Computed values

r2SCAN on r2SCAN+rVV10 geometries predicts that intact adsorbed SiH3Cl on Ru(0001) with a quarter monolayer of atomic oxygen adsorbed at hcp hollows in a (2×2) arrangement (adsorbate coverage of 0.99 per nm²) (remark: at best metastable, as a reacted form is lower) has a work function with the adsorbate of 4.52 eV.